First-principles data

HfO2:Mg (Pca2₁, 6.25% cation-site substitution, 3.12% of O sites vacant for charge balance), one Hf30Mg2O62 quasi-random supercell as a single-domain (111) film, equibiaxial strain of 0%, Voigt axes set with 1 on the long axis and 3 on the polarization vector counted from the fluorite structure
functional: DFT-r2SCAN
remark: not checked against measurements
elastic stiffness constant C11: 357 GPa
elastic stiffness constant C22: 389 GPa
elastic stiffness constant C33: 401 GPa
elastic stiffness constant C23: 130 GPa
elastic stiffness constant C13: 106 GPa
elastic stiffness constant C12: 136 GPa

Pca2₁ ZrO2 with La on 6.25% and Ta on 6.25% of the cation sites, one Zr28La2Ta2O64 quasi-random supercell as a single-domain (001) film, equibiaxial strain of +2%, Voigt axes set with 1 on the long axis and 3 on the polarization vector counted from the fluorite structure
functional: r2SCAN+rVV10
remark: not checked against measurements
elastic stiffness constant C11: 182 GPa
elastic stiffness constant C22: 334 GPa
elastic stiffness constant C33: 322 GPa
elastic stiffness constant C23: 101 GPa
elastic stiffness constant C13: 49 GPa
elastic stiffness constant C12: 48 GPa

Hf0.5Zr0.5O2:Ca (Pca2₁, 3.12% cation-site substitution, 1.56% of O sites vacant for charge balance), one Zr16Hf15CaO63 quasi-random supercell as a single-domain (111) film, equibiaxial strain of 0%, Voigt axes set with 1 on the long axis and 3 on the polarization vector counted from the fluorite structure
functional: DFT (LDA)
remark: not checked against measurements
elastic stiffness constant C11: 397 GPa
elastic stiffness constant C22: 393 GPa
elastic stiffness constant C33: 384 GPa
elastic stiffness constant C23: 135 GPa
elastic stiffness constant C13: 134 GPa
elastic stiffness constant C12: 165 GPa

wurtzite-structure AlN containing 8.33 at.% strontium and 8.33 at.% zirconium relative to total cations, 0 GPa, Al40Sr4Zr4N48 quasirandom supercell, single configuration, one polar domain
functional: DFT-PBEsol
remark: not checked against measurements
elastic stiffness constant C11: 294 GPa
elastic stiffness constant C12: 129 GPa
elastic stiffness constant C13: 110 GPa
elastic stiffness constant C33: 271 GPa
elastic stiffness constant C44: 86 GPa

wurtzite AlN with Mg on 25% of the cation sites and Si on 25% of the cation sites, stress-free, one quasi-random Al24Mg12Si12N48 cell, single domain
functional: DFT (LDA)
remark: not checked against measurements
elastic stiffness constant C11: 350 GPa
elastic stiffness constant C12: 134 GPa
elastic stiffness constant C13: 110 GPa
elastic stiffness constant C33: 326 GPa
elastic stiffness constant C44: 105 GPa

Hf0.5Zr0.5O2 in the polar orthorhombic Pca2_1 structure with Y replacing 12.5% and Ce replacing 6.25% of the cations, charge-balanced by vacancies on 3.12% of the O sites, zero stress, single Hf13Zr13Y4Ce2O62 SQS, single domain, axis 1 ∥ long axis, axis 3 ∥ P (fluorite reference)
functional: r2SCAN+rVV10
remark: not checked against measurements; the polar phase is strongly distorted; a more distorted form of the stress-free polar phase is lower
elastic stiffness constant C11: 348 GPa
elastic stiffness constant C22: 403 GPa
elastic stiffness constant C33: 396 GPa
elastic stiffness constant C23: 140 GPa
elastic stiffness constant C13: 118 GPa
elastic stiffness constant C12: 134 GPa

wurtzite-structure GaN containing 8.33 at.% lithium and 16.7 at.% silicon relative to total cations, 0 GPa, Ga36Si8Li4N48 quasirandom supercell, single configuration, one polar domain
functional: DFT-r2SCAN
remark: not checked against measurements
elastic stiffness constant C11: 344 GPa
elastic stiffness constant C12: 120 GPa
elastic stiffness constant C13: 88 GPa
elastic stiffness constant C33: 380 GPa
elastic stiffness constant C44: 97 GPa

wurtzite-structure AlN containing 4.17 at.% calcium and 4.17 at.% germanium relative to total cations, 0 GPa, Al44Ca2Ge2N48 quasirandom supercell, single configuration, one polar domain
functional: DFT-HSE06
remark: not checked against measurements
elastic stiffness constant C11: 379 GPa
elastic stiffness constant C12: 137 GPa
elastic stiffness constant C13: 111 GPa
elastic stiffness constant C33: 357 GPa
elastic stiffness constant C44: 113 GPa

wurtzite-structure Al0.75Sc0.25N containing 2.08 at.% zinc and 2.08 at.% zirconium relative to total cations, 0 GPa, Al34Sc12ZrZnN48 quasirandom supercell, single configuration, one polar domain
functional: DFT (LDA)
remark: not checked against measurements
elastic stiffness constant C11: 319 GPa
elastic stiffness constant C12: 154 GPa
elastic stiffness constant C13: 137 GPa
elastic stiffness constant C33: 227 GPa
elastic stiffness constant C44: 99 GPa

wurtzite-structure AlN containing 8.33 at.% magnesium and 4.17 at.% vanadium relative to total cations, 0 GPa, Al42Mg4V2N48 quasirandom supercell, single configuration, one polar domain
functional: DFT-PBEsol
remark: not checked against measurements
elastic stiffness constant C11: 348 GPa
elastic stiffness constant C12: 132 GPa
elastic stiffness constant C13: 110 GPa
elastic stiffness constant C33: 310 GPa
elastic stiffness constant C44: 102 GPa

Hf0.5Zr0.5O2:Y (Pca2₁, 12.5% cation-site substitution, 3.12% of O sites vacant for charge balance), one Hf14Zr14Y4O62 quasi-random supercell as a single-domain (001) film, equibiaxial strain of +2%, Voigt axes set with 1 on the long axis and 3 on the polarization vector counted from the fluorite structure
functional: DFT-PBEsol
remark: not checked against measurements
elastic stiffness constant C11: 247 GPa
elastic stiffness constant C22: 328 GPa
elastic stiffness constant C33: 331 GPa
elastic stiffness constant C23: 106 GPa
elastic stiffness constant C13: 84 GPa
elastic stiffness constant C12: 79 GPa

La-doped wurtzite Al0.75Sc0.25N with La on 16.7% of cation sites, (0001) film, +1% biaxial strain, one Al28Sc12La8N48 SQS, single-domain
functional: DFT-r2SCAN
remark: not checked against measurements
elastic stiffness constant C11: 215 GPa
elastic stiffness constant C12: 120 GPa
elastic stiffness constant C13: 110 GPa
elastic stiffness constant C33: 200 GPa
elastic stiffness constant C44: 71 GPa

wurtzite GaN with Yb on 16.7% of the cation sites, stress-free, one quasi-random Ga40Yb8N48 cell, single domain
functional: DFT-PBEsol
remark: not checked against measurements
elastic stiffness constant C11: 283 GPa
elastic stiffness constant C12: 128 GPa
elastic stiffness constant C13: 110 GPa
elastic stiffness constant C33: 275 GPa
elastic stiffness constant C44: 75 GPa

ferroelectric orthorhombic (Pca2_1) Hf0.5Zr0.5O2 with 1.56% uncompensated oxygen vacancies (per O site), one Hf16Zr16O63 quasi-random supercell as a single-domain (001) film, equibiaxial strain of 0%, Voigt axes set with 1 on the long axis and 3 on the polarization vector counted from the fluorite structure
functional: DFT-PBEsol
remark: not checked against measurements
elastic stiffness constant C11: 377 GPa
elastic stiffness constant C22: 379 GPa
elastic stiffness constant C33: 359 GPa
elastic stiffness constant C23: 125 GPa
elastic stiffness constant C13: 115 GPa
elastic stiffness constant C12: 151 GPa

wurtzite-structure GaN containing 12.5 at.% zinc and 12.5 at.% titanium relative to total cations, 0 GPa, Ga36Zn6Ti6N48 quasirandom supercell, single configuration, one polar domain
functional: DFT-PBEsol
remark: not checked against measurements
elastic stiffness constant C11: 307 GPa
elastic stiffness constant C12: 132 GPa
elastic stiffness constant C13: 106 GPa
elastic stiffness constant C33: 314 GPa
elastic stiffness constant C44: 78 GPa

Gd-doped wurtzite Ga0.75Sc0.25N with Gd on 2.08% of cation sites, 0 GPa, Ga35Sc12GdN48 quasirandom supercell, single configuration, one polar domain
functional: DFT-HSE06
remark: not checked against measurements
elastic stiffness constant C11: 298 GPa
elastic stiffness constant C12: 137 GPa
elastic stiffness constant C13: 118 GPa
elastic stiffness constant C33: 263 GPa
elastic stiffness constant C44: 82 GPa

wurtzite-structure GaN containing 12.5 at.% beryllium and 12.5 at.% tin relative to total cations, 0 GPa, Ga36Be6Sn6N48 quasirandom supercell, single configuration, one polar domain
functional: DFT (LDA)
remark: not checked against measurements
elastic stiffness constant C11: 344 GPa
elastic stiffness constant C12: 129 GPa
elastic stiffness constant C13: 99 GPa
elastic stiffness constant C33: 370 GPa
elastic stiffness constant C44: 90 GPa

wurtzite ZnO alloyed with Mg at 50% of cation sites, where Mg-containing and Mg-free basal cation planes alternate, σ = 0, Zn24Mg24O48 supercell, monodomain
functional: DFT (LDA)
remark: not checked against measurements
elastic stiffness constant C11: 214 GPa
elastic stiffness constant C12: 125 GPa
elastic stiffness constant C13: 110 GPa
elastic stiffness constant C33: 182 GPa
elastic stiffness constant C44: 45 GPa

ferroelectric orthorhombic (Pca2_1) ZrO2 with 3.12% uncompensated oxygen vacancies (per O site), (111) film, biaxial misfit strain +2%, Zr32O62 computational cell, one domain, axis 1 longest, P defined relative to fluorite and pointing along axis 3
functional: DFT-r2SCAN
remark: not checked against measurements
elastic stiffness constant C11: 280 GPa
elastic stiffness constant C22: 352 GPa
elastic stiffness constant C33: 338 GPa
elastic stiffness constant C23: 105 GPa
elastic stiffness constant C13: 71 GPa
elastic stiffness constant C12: 99 GPa

Lu-doped wurtzite AlN with Lu on 16.7% of cation sites, 0 GPa, Al40Lu8N48 quasirandom supercell, single configuration, one polar domain
functional: DFT-HSE06
remark: not checked against measurements
elastic stiffness constant C11: 333 GPa
elastic stiffness constant C12: 141 GPa
elastic stiffness constant C13: 122 GPa
elastic stiffness constant C33: 286 GPa
elastic stiffness constant C44: 104 GPa

wurtzite-structure AlN containing 8.33 at.% calcium and 8.33 at.% titanium relative to total cations, (0001) film, -3% biaxial strain, one Al40Ca4Ti4N48 SQS, single-domain
functional: DFT-PBEsol
remark: not checked against measurements
elastic stiffness constant C11: 351 GPa
elastic stiffness constant C12: 167 GPa
elastic stiffness constant C13: 122 GPa
elastic stiffness constant C33: 346 GPa
elastic stiffness constant C44: 78 GPa

wurtzite-structure AlN containing 16.7 at.% magnesium and 16.7 at.% silicon relative to total cations, (0001) film, +3% biaxial strain, one Al32Mg8Si8N48 SQS, single-domain
functional: DFT (LDA)
remark: not checked against measurements
elastic stiffness constant C11: 314 GPa
elastic stiffness constant C12: 97 GPa
elastic stiffness constant C13: 108 GPa
elastic stiffness constant C33: 248 GPa
elastic stiffness constant C44: 118 GPa

polar orthorhombic (Pca21) ZrO2 with Ba on 6.25% of the cation sites and compensating vacancies on 3.12% of the O sites, (001) film at +2% biaxial strain, one quasi-random Zr30Ba2O62 cell, single domain, axis 1 the long one and 3 along the polarization as counted from fluorite
functional: DFT-r2SCAN
remark: not checked against measurements
elastic stiffness constant C11: 178 GPa
elastic stiffness constant C22: 258 GPa
elastic stiffness constant C33: 296 GPa
elastic stiffness constant C23: 72 GPa
elastic stiffness constant C13: 48 GPa
elastic stiffness constant C12: 31 GPa

Y-doped wurtzite Al0.67Sc0.33N with Y on 8.33% of cation sites, (0001) film, +1% biaxial strain, one Al28Sc16Y4N48 SQS, single-domain
functional: r2SCAN+rVV10
remark: not checked against measurements
elastic stiffness constant C11: 272 GPa
elastic stiffness constant C12: 145 GPa
elastic stiffness constant C13: 131 GPa
elastic stiffness constant C33: 174 GPa
elastic stiffness constant C44: 104 GPa

wurtzite-structure Al0.75Sc0.25N with 6.25% cation-site occupancy by zirconium and 2.08% charge-compensating metal-site vacancies, (0001) film, +1% biaxial strain, one Al32Sc12Zr3N48 SQS, single-domain
functional: DFT-PBEsol
remark: not checked against measurements
elastic stiffness constant C11: 279 GPa
elastic stiffness constant C12: 144 GPa
elastic stiffness constant C13: 126 GPa
elastic stiffness constant C33: 170 GPa
elastic stiffness constant C44: 106 GPa

ZrO2:Ba (Pca2₁, 9.38% cation-site substitution, 4.69% of O sites vacant for charge balance), zero stress, single Zr29Ba3O61 SQS, single domain, axis 1 ∥ long axis, axis 3 ∥ P (fluorite reference)
functional: DFT-PBEsol
remark: not checked against measurements; the polar phase is strongly distorted
elastic stiffness constant C11: 267 GPa
elastic stiffness constant C22: 300 GPa
elastic stiffness constant C33: 315 GPa
elastic stiffness constant C23: 109 GPa
elastic stiffness constant C13: 97 GPa
elastic stiffness constant C12: 109 GPa

wurtzite Ga0.75Sc0.25N with In on 12.5% of the cation sites, stress-free, one quasi-random Ga30Sc12In6N48 cell, single domain
functional: DFT (LDA)
remark: not checked against measurements
elastic stiffness constant C11: 285 GPa
elastic stiffness constant C12: 142 GPa
elastic stiffness constant C13: 123 GPa
elastic stiffness constant C33: 253 GPa
elastic stiffness constant C44: 73 GPa

HfO2:Be (Pca2₁, 6.25% cation-site substitution, 3.12% of O sites vacant for charge balance), zero stress, single Hf30Be2O62 SQS, single domain, axis 1 ∥ long axis, axis 3 ∥ P (fluorite reference)
functional: r2SCAN+rVV10
remark: not checked against measurements
elastic stiffness constant C11: 347 GPa
elastic stiffness constant C22: 381 GPa
elastic stiffness constant C33: 387 GPa
elastic stiffness constant C23: 129 GPa
elastic stiffness constant C13: 111 GPa
elastic stiffness constant C12: 136 GPa

Si-substituted Pca2₁ HfO2, 3.12% of cation sites, zero stress, single Hf31SiO64 SQS, single domain, axis 1 ∥ long axis, axis 3 ∥ P (fluorite reference)
functional: DFT (LDA)
remark: not checked against measurements
elastic stiffness constant C11: 388 GPa
elastic stiffness constant C22: 405 GPa
elastic stiffness constant C33: 402 GPa
elastic stiffness constant C23: 142 GPa
elastic stiffness constant C13: 126 GPa
elastic stiffness constant C12: 152 GPa

C-substituted Pca2₁ HfO2, 3.12% of cation sites, zero stress, single Hf31CO64 SQS, single domain, axis 1 ∥ long axis, axis 3 ∥ P (fluorite reference)
functional: DFT-r2SCAN
remark: not checked against measurements
elastic stiffness constant C11: 365 GPa
elastic stiffness constant C22: 392 GPa
elastic stiffness constant C33: 398 GPa
elastic stiffness constant C23: 129 GPa
elastic stiffness constant C13: 109 GPa
elastic stiffness constant C12: 136 GPa

HfO2:Fe (Pca2₁, 6.25% cation-site substitution, 1.56% of O sites vacant for charge balance), zero stress, single Hf30Fe2O63 SQS, single domain, axis 1 ∥ long axis, axis 3 ∥ P (fluorite reference)
functional: DFT-HSE06
remark: not checked against measurements
elastic stiffness constant C11: 317 GPa
elastic stiffness constant C22: 393 GPa
elastic stiffness constant C33: 396 GPa
elastic stiffness constant C23: 121 GPa
elastic stiffness constant C13: 82 GPa
elastic stiffness constant C12: 114 GPa

HfO2:Al (Pca2₁, 12.5% cation-site substitution, 3.12% of O sites vacant for charge balance), one Hf28Al4O62 quasi-random supercell as a single-domain (111) film, equibiaxial strain of -2%, Voigt axes set with 1 on the long axis and 3 on the polarization vector counted from the fluorite structure
functional: r2SCAN+rVV10
remark: not checked against measurements; a more distorted form of the stress-free polar phase is lower
elastic stiffness constant C11: 265 GPa
elastic stiffness constant C22: 358 GPa
elastic stiffness constant C33: 345 GPa
elastic stiffness constant C23: 102 GPa
elastic stiffness constant C13: 55 GPa
elastic stiffness constant C12: 97 GPa